{"formula": "4H-AlN", "sg": "P63mc", "case": "interstitial N", "xc": "r2SCAN with HSE06 band edges", "remark": "further charges may be stable", "trap level E_t − E_v (3+/2+) [eV]": 0.23}
{"formula": "rhombohedral LaAlO3", "sg": "R-3c", "case": "Mg on Al's site next to a vacancy of Al", "xc": "r2SCAN", "remark": "the host may rearrange around Mg_Al–v_Al(+2); the host may rearrange around Mg_Al–v_Al(0); a level of Mg_Al–v_Al may be missing", "trap level E_t − E_v (2+/0) [eV]": -0.14}
{"formula": "ferroelectric orthorhombic zirconium oxide", "case": "Si_Zr", "xc": "r2SCAN with HSE06 band edges", "remark": "further charges may be stable", "trap level E_t − E_v (4+/3+) [eV]": 0.72}
{"formula": "Ta9VO25", "sg": "I-4", "case": "interstitial V", "xc": "r2SCAN with HSE06 band edges", "remark": "further charges may be stable", "trap level E_t − E_v (5+/4+) [eV]": 0.79}
{"formula": "Ba2TiSi2O8", "sg": "P4bm", "case": "Al on Ti's site", "xc": "r2SCAN with HSE06 band edges", "trap level E_t − E_v (3+/2+) [eV]": 0.19, "trap depth E_c − E_t (3+/2+) [eV]": 5.66, "trap level E_t − E_v (2+/+) [eV]": 1.04, "trap depth E_c − E_t (2+/+) [eV]": 4.81, "trap level E_t − E_v (+/0) [eV]": 1.24, "trap depth E_c − E_t (+/0) [eV]": 4.61}
{"formula": "chalcopyrite magnesium silicon arsenide", "case": "v_Si", "xc": "HSE06", "trap level E_t − E_v (2−/3−) [eV]": 1.75, "trap depth E_c − E_t (2−/3−) [eV]": 0.07}
{"formula": "Bi4Cu3La3", "sg": "I-43d", "case": "H_i", "xc": "HSE06", "remark": "further charges may be stable", "trap level E_t − E_v (+/−) [eV]": 0.44, "trap depth E_c − E_t (+/−) [eV]": 0.10}
{"formula": "tetradymite Bi2Te2S", "case": "v_S", "xc": "HSE06", "remark": "further charges may be stable", "trap level E_t − E_v (2+/0) [eV]": 0.73, "trap depth E_c − E_t (2+/0) [eV]": 0.05}
{"formula": "Si40N40O20 glass", "case": "v_O, mean over sites", "xc": "r2SCAN", "remark": "the same calculation in HSE06 failed its lab check in oxides; a learned potential made the glass", "trap level E_t − E_v (2+/+) [eV]": -0.04, "trap level E_t − E_v (2+/0) [eV]": 0.08}
{"formula": "Cu3POSe3", "sg": "Cm", "case": "F_O", "xc": "DD-RSH-CAM", "trap level E_t − E_v (+/−) [eV]": 0.66, "trap depth E_c − E_t (+/−) [eV]": 1.06}
{"formula": "monoclinic aluminum orthoniobate", "case": "Nb_i", "xc": "r2SCAN with HSE06 band edges", "trap level E_t − E_v (5+/4+) [eV]": 2.10, "trap depth E_c − E_t (5+/4+) [eV]": 3.02, "trap level E_t − E_v (4+/3+) [eV]": 2.51, "trap depth E_c − E_t (4+/3+) [eV]": 2.61, "trap level E_t − E_v (3+/2+) [eV]": 3.56, "trap depth E_c − E_t (3+/2+) [eV]": 1.55}
{"formula": "SnMg2SiP4", "sg": "I-4", "case": "Mg_Sn", "xc": "HSE06", "remark": "further charges may be stable", "trap level E_t − E_v (−/2−) [eV]": 0.88, "trap depth E_c − E_t (−/2−) [eV]": 1.46}
{"formula": "alpha-trisilicon tetranitride", "case": "Si-site vanadium, site 6c at 0.08 0.51 0", "xc": "DD-RSH-CAM", "remark": "this method failed its lab check on such levels", "trap level E_t − E_v (+/0) [eV]": 1.40, "trap depth E_c − E_t (−/2−) [eV]": 1.05}
{"formula": "Cu2CdGeSe3S", "sg": "Cm", "case": "interstitial H", "xc": "HSE06", "remark": "further charges may be stable", "trap level E_t − E_v (+/−) [eV]": 0.96, "trap depth E_c − E_t (+/−) [eV]": 0.05}
{"formula": "ceria (CeO2)", "sg": "Fm-3m", "case": "interstitial Fe", "xc": "r2SCAN with HSE06 band edges", "remark": "further charges may be stable", "trap level E_t − E_v (4+/3+) [eV]": 1.04, "trap level E_t − E_v (3+/2+) [eV]": 1.59}
{"formula": "wurtzite gallium mononitride", "sg": "P6_3mc", "case": "Si_Ga", "lab value": "GaN (P63mc): defect level below the conduction band = 30.19 meV (for Si, donor)", "xc": "HSE06", "remark": "further charges may be stable", "trap level E_t − E_v (+/0) [eV]": 3.17}
{"formula": "Al2GaP3", "sg": "Cc", "case": "v_Ga", "xc": "r2SCAN with HSE06 band edges", "remark": "further charges may be stable", "trap level E_t − E_v (3+/+) [eV]": 0.55, "trap depth E_c − E_t (3+/+) [eV]": 1.74, "trap level E_t − E_v (+/−) [eV]": 1.06, "trap depth E_c − E_t (+/−) [eV]": 1.23}
{"formula": "CdCsP3O9", "sg": "Pnma", "case": "v_O, site 4c at 0.36 0.25 0.57", "xc": "r2SCAN with HSE06 band edges", "remark": "further charges may be stable", "trap level E_t − E_v (2+/0) [eV]": 2.09, "trap depth E_c − E_t (2+/0) [eV]": 4.33}
{"formula": "scheelite lanthanum orthoniobate", "case": "Nb_i", "xc": "r2SCAN with HSE06 band edges", "remark": "further charges may be stable", "trap level E_t − E_v (5+/3+) [eV]": 2.65, "trap depth E_c − E_t (5+/3+) [eV]": 3.13, "trap level E_t − E_v (3+/2+) [eV]": 3.40, "trap depth E_c − E_t (3+/2+) [eV]": 2.38, "trap level E_t − E_v (2+/+) [eV]": 3.62, "trap depth E_c − E_t (2+/+) [eV]": 2.15}
{"formula": "V3AlO9", "sg": "C2/c", "case": "H_i", "xc": "r2SCAN with HSE06 band edges", "trap level E_t − E_v (0/−) [eV]": 3.45, "trap depth E_c − E_t (0/−) [eV]": 0.45}
{"formula": "zincblende gallium monoarsenide", "case": "As_Ga", "xc": "HSE06", "trap level E_t − E_v (2+/+) [eV]": 0.44, "trap depth E_c − E_t (2+/+) [eV]": 0.91, "trap level E_t − E_v (+/0) [eV]": 0.81, "trap depth E_c − E_t (+/0) [eV]": 0.54}
{"formula": "TiTlLi3S4", "sg": "P-43m", "case": "Mg_Li", "xc": "HSE06", "remark": "further charges may be stable", "trap level E_t − E_v (0/−) [eV]": 3.00, "trap depth E_c − E_t (0/−) [eV]": 0.61}
{"formula": "Al4InSb5", "sg": "Imm2", "case": "v_Sb, site 2b at 0 0.5 0.22", "xc": "DD-RSH-CAM", "remark": "further charges may be stable", "trap level E_t − E_v (+/−) [eV]": 0.66, "trap depth E_c − E_t (+/−) [eV]": 0.97, "trap level E_t − E_v (−/3−) [eV]": 1.37, "trap depth E_c − E_t (−/3−) [eV]": 0.25}
{"formula": "Bi4Au3Y3", "sg": "I-43d", "case": "Y_i", "xc": "HSE06", "trap level E_t − E_v (3+/2+) [eV]": 0.52, "trap depth E_c − E_t (3+/2+) [eV]": 0.23}
{"formula": "Cd3MgO4", "sg": "Pmmm", "case": "Mg_i", "xc": "r2SCAN with HSE06 band edges", "remark": "further charges may be stable", "trap level E_t − E_v (+/0) [eV]": 1.28}
{"formula": "HfScCuSe4", "sg": "Imma", "case": "Nb_Hf", "xc": "HSE06", "trap level E_t − E_v (+/0) [eV]": 0.03, "trap depth E_c − E_t (+/0) [eV]": 0.56, "trap level E_t − E_v (0/−) [eV]": 0.55, "trap depth E_c − E_t (0/−) [eV]": 0.03}
{"formula": "SnBeP2", "sg": "I-42d", "case": "Sn_i", "xc": "r2SCAN with HSE06 band edges", "remark": "further charges may be stable", "trap level E_t − E_v (3+/2+) [eV]": 0.42, "trap depth E_c − E_t (3+/2+) [eV]": 1.22, "trap level E_t − E_v (2+/0) [eV]": 0.63, "trap depth E_c − E_t (2+/0) [eV]": 1.01}
{"formula": "ferroelectric orthorhombic hafnium dioxide", "case": "Hf-site vanadium", "xc": "r2SCAN with HSE06 band edges", "remark": "further charges may be stable", "trap level E_t − E_v (+/0) [eV]": 2.17, "trap depth E_c − E_t (+/0) [eV]": 3.91, "trap level E_t − E_v (0/−) [eV]": 2.76, "trap depth E_c − E_t (0/−) [eV]": 3.32, "trap level E_t − E_v (−/2−) [eV]": 4.55, "trap depth E_c − E_t (−/2−) [eV]": 1.53}
{"formula": "SnGaBaH", "sg": "P3m1", "case": "Sn_Ga", "xc": "HSE06", "remark": "further charges may be stable", "trap level E_t − E_v (+/−) [eV]": 0.72, "trap depth E_c − E_t (+/−) [eV]": 0.10}
{"formula": "GaAl4Sb5", "sg": "Imm2", "case": "interstitial H", "xc": "DD-RSH-CAM", "trap level E_t − E_v (+/−) [eV]": 0.63, "trap depth E_c − E_t (+/−) [eV]": 1.02}
{"formula": "matlockite-type strontium fluoride chloride", "case": "H_i", "xc": "r2SCAN with HSE06 band edges", "remark": "further charges may be stable", "trap level E_t − E_v (+/−) [eV]": 4.52, "trap depth E_c − E_t (+/−) [eV]": 2.85}
{"formula": "anatase TiO2", "sg": "I41/amd", "case": "Al on Ti's site", "xc": "r2SCAN with HSE06 band edges", "trap level E_t − E_v (3+/2+) [eV]": 0.28}